compound; case; theory; remark; segregation energy relative to the film midplane, with E_seg < 0 meaning segregation is favourable [eV per Ta]
free-standing ZrO2 slab (parent phase: monoclinic P21/c, orientation: (-111), cation layers: 6); clean, co-doped with 1 Ta_Zr + 1 N_O per 44 Å² cell in the outermost cation layer; r²SCAN on r²SCAN+rVV10 geometries; the same calculation in r2SCAN+rVV10 missed its lab check; -0.412